DFT results

Task: estimate the PBEsol result for a sheet of BaCaBi2S4F2 (remark: doubtful: it includes the strain energy of another functional's geometry).
Answer: mixing enthalpy ΔH_mix with respect to CaBiS2F and BaBiS2F in the same 2D structure 13.47 meV atom⁻¹

Q: What does r2SCAN+D3(BJ) give for a nanosheet of 1T-titanium diselenide (3 layers)?
A: The work function is 5.46 eV.

Task: estimate the HSE06@PBE result for the point defect C_N in sinoite (disilicon dinitride oxide) (1 in 12).
Answer: calculated largest energy gap near the Fermi level 3.466 eV, calculated E_gap (HOMO-LUMO) 2.790 eV, total spin magnetic moment of the cell 1 Bohr magnetons and largest on-site spin moment 0.236 Bohr magnetons

Task: estimate the PBE result for the point defect V_P^{×} (next to 6 Ru and 3 Zr) in zirconium ruthenium phosphide (ZrRuP) (P31m) (27-atom cell, from the pure elements) (remark: doubtful: it includes the strain energy of another functional's geometry).
Answer: E_f 2.28 eV